Computed values

triclinic AsNbO$_{4}$ in P-1, #2, 2D sheet, 2 monolayers; HISS+SOC; E$_{vac}$ − E$_{VBM}$ 7.6 eV
monoclinic Rh$_{18}$BiP$_{11}$ in C2, #5; GGA-PBEsol; lattice constant a 9.640 Å; b-axis lattice constant 12.54 Å; c-axis lattice parameter 7.294 Å
TiPtIn in P-62m; LAK; total magnetic moment per atom 0.2 μB/atom
tetragonal La$_{2}$Pt$_{3}$InGe$_{4}$ in P-4m2, #115, neutral Ge on the Pt site (5-fold site), relative to the pure elements, supercell of 30 atoms; optB88-vdW (remark: doubtful: it includes the strain energy of another functional's geometry); E$_{form}$ 2.2 eV
tetragonal TiIr$_{2}$Co$_{3}$Al$_{2}$ in P-4m2, #115, neutral missing Co atom (8-fold site), supercell size: 32 atoms; r²SCAN+rVV10; density of states N(E) averaged over approximately E$_{F}$ ± 0.4 eV 0.422 states/eV per atom; spin polarization near the Fermi level -15.99 %; net spin magnetic moment per cell 15.1 μ_B; maximum atom-resolved spin moment 2.294 μ_B
monoclinic ordered GeTe$_{1.5}$S$_{0.5}$ in C2, #5; GGA-PBEsol; volumetric mass density 5.233 g/cc; ⟨d$_{NN}$⟩ 2.442 Å; lattice constant a 11.80 Å; b-axis lattice constant 5.885 Å; c-axis lattice parameter 5.632 Å; conventional unit cell angle β 114.7 deg
Hf6In2S in Fm-3m, (111) surface, 5.3 Å film; r²SCAN; calculated E$_{gap}$ 0.0 eV
tetragonal Ti$_{2}$Pt in I4/mmm, #139, (100) surface, 11.0 Å thick film; MS-PBEl (remark: doubtful: it includes the strain energy of another functional's geometry); surface energy per unit area 2.4 J/m2
tetragonal Sr$_{2}$Ca$_{2}$Mg in I4/mmm, #139, (110) surface, 14.7 Å thick film; r²SCAN; surface energy per unit area 0.5 J/m2
Mg5Se4Te in I4/m; HSE; lattice constant a 8.778 Å; c-axis lattice parameter 5.571 Å; volumetric mass density 4.372 g/cc; ⟨d$_{NN}$⟩ 2.683 Å; average distance from Se to its 6 nearest neighbors 2.759 Å
tetragonal Ti$_{2}$TaSb in P4/mmm, #123; r²SCAN; density of states N(E) averaged over approximately E$_{F}$ ± 0.2 eV 0.718 states/eV per atom; Fermi-surface average of v$_{F}$ 3.467 10⁵ m/s
tetragonal MoPt$_{3}$ in P4/mmm, #123, Re incorporated on the Mo sublattice, 1/9 substitution; optB88-vdW (remark: doubtful: it includes the strain energy of another functional's geometry); energy of substitution 0.5 eV